* Ba2BiNbO6 in P4/mmm, at 4 GPa: PET-MAD-S 1.6 (machine-learned potential) volume 15.2 Å3/atom